DFT results

* perovskite CaTiO₃ where K substitutes for 2 Ca and Ta substitutes for 2 Ti, per 8 formula units, single SQS, unstressed, space group Cc (No. 9): HSE06 on r2SCAN+rVV10 geometries (remark: not checked against measurements) theoretical band gap 3.91 eV
* cubic HfN (space group Fm3̄m), Mo_Hf at the (111) CTB with a cation twin plane: PBEsol on r2SCAN geometries (remark: not checked against measurements; the reference site may not be converged) segregation energy (on the site nearest the fault plane, negative if bound) 0.340 eV, segregation energy (on the lowest site near the fault, negative if bound) 0.096 eV